Computed values

[PBEsol+D3(BJ)] tricopper nitride (Cu₃N) (Pm-3m), +0.75% biaxial strain in the (001) plane: energy difference ΔE with respect to the unstrained lattice = 1.611 meV atom⁻¹, average in-plane normal stress (+ tensile, − compressive) = 2.499 GPa
[DFT-r2SCAN] K2 Mg2 Sn1 Te4 (C2/m), on the lattice of Tl2SnMg2Te4: frequency of the lowest Γ-point optical mode (negative values denote imaginary frequencies) = 31.38 cm-1
[DFT-r2SCAN] Au2 Ca1 Ga1 Mg1 (F222): atomic volume = 21.1 Å³ per atom
[DFT-PBEsol] CdHgZn2Te4 (Cm), -1% uniaxial strain along [100] (remark: without LO-TO splitting): top zone-centre optical mode = 183 cm-1
[DFT-HSE06] Ag1 Te2 Y1 (P-3m1): calculated minimum vertical band gap = 1.893 eV, direction-averaged hole mass mh (harmonic mean) = 0.248 mₑ, G_VRH = 17.96 GPa, Hill-averaged Young's modulus = 47.98 GPa, c11 = 79.65 GPa, c12 = 35.17 GPa
[DFT-r2SCAN] Sr4PdPt3As4 (C2): density = 7.991 g/cm3, average nearest-neighbor distance = 2.747 angstrom, a = 6.102 angstrom, cell parameter along the b axis = 14.98 angstrom, unit-cell parameter c = 6.101 angstrom, angle β between the conventional lattice vectors a and c = 90.56 °
[PBE0] disodium diselenide (NaSe) (P6₃/mmc): calculated bandgap = 2.11 eV
[DFT-r2SCAN] S1 Se1 Sn4 Te2 (R3m), +1.2% biaxial strain in the (11-20) plane: frequency of the lowest Γ-point optical mode (negative values denote imaginary frequencies) = 26.66 cm-1